Computed values

## ordered Zr0.2Ti0.8N [R-3m], ε_[0001] = -1%, uniaxial
PBEsol results
mean atomic volume: 9.8 Å³ per atom